DFT results

bromellite (beryllia), H interstitial complexed with an O vacancy by DFT (r2SCAN) (remark: the atom fills the vacancy) -> complex binding energy ((V$_\text{O}$–H$_\text{i}$)$^{+}$ from V$_\text{O}^{0}$ + H$_\text{i}^{+}$, positive if bound) 4.08 eV
α-quartz silicon dioxide, Mg replacing Si complexed with C replacing Si by hybrid DFT (HSE06) (remark: C_Si–Mg_Si can rearrange into a lower defect) -> complex binding energy ((C$_\text{Si}$–Mg$_\text{Si}$)$^{-}$ from C$_\text{Si}^{0}$ + Mg$_\text{Si}^{-}$, positive if bound) 1.17 eV, complex binding energy ((C$_\text{Si}$–Mg$_\text{Si}$)$^{2-}$ from C$_\text{Si}^{0}$ + Mg$_\text{Si}^{2-}$, positive if bound) 0.89 eV
triclinic Ba1 O18 V13 (P1) by r²SCAN+U -> calculated band gap E$_g$ 0.6 eV
monoclinic Ba1 Ga2 O8 Si2 (C2/c), K replacing Ba by r²SCAN with HSE06 band edges (remark: further charges may be stable) -> unpaired-spin count for q = 0 1, unpaired-spin count for q = -1 0.00
tetragonal calcium selenogallate (I422) by r²SCAN+rVV10 with HSE06 band edges (remark: only lower bounds) -> p-type pinning energy E$_{pin}$(p) − E$_{VBM}$ 0.56 eV, n-type Fermi-level limit below the conduction band edge 0.76 eV
L10 iron platinum (P4/mmm), dilute Ir dopant by DFT (r2SCAN) (remark: it replaces Pt) -> heat of solution ΔH$_{sol}$ at the solubility limit 0.26 eV, ΔV -0.8 Å³ per solute atom, magnetic moment of the solute atom 0.6 μB
monoclinic Ba2 C3 F1 La1 O9 (013) (P2$_1$/m), F termination above 4 O by DFT (r2SCAN) -> E$_{surf}$ 0.5 J m⁻²
LiNbO3-type magnesium metastannate (11-20), O termination above 2 O by DFT (r2SCAN) -> E$_{surf}$ 1.8 J m⁻²